First-principles data

Formula & Symmetry & Case & Method & Remark & Result & experimental value \\
\hline
Sc$_{2}$Se$_{3}$ & Pnma & +1% biaxial strain in the (100) plane & PBE0 & - & calculated smallest direct gap 1.760 eV & unstrained Sc2Se3 (Fddd): band gap = 2.13 eV \\
InAl$_{5}$ & C2/m & +4.5% uniaxial strain along [001] & PBE & - & density of states within about 0.2 eV of the Fermi level 0.415 states/eV per atom; energy relative to the unstrained cell 2.402 meV/atom; uniaxial stress, positive in tension 1.219 GPa & - \\
Fe$_{2}$PBr & P3m1 & - & LDA & not the ground state & net magnetic moment 0.01 μB/atom & - \\
NaBiF2Br2 & P4mm & +2% biaxial strain in the (001) plane & PBE & - & lowest optical phonon at the zone centre (negative if imaginary) -58.87 cm⁻¹ & - \\